At the HSE level, wurtzite ZnO with Li on 25% of the cation sites and In on 25% of the cation sites (stress-free, one quasi-random Zn24Li12In12O48 cell, single domain) (remark: not checked against measurements) shows a piezoelectric coefficient e33 of 1.83 C/m², a piezoelectric coefficient e31 of -0.53 C/m², a piezoelectric coefficient e15 of -0.51 C/m² and an e31,f piezoelectric coefficient of a substrate-clamped film of -1.73 C/m².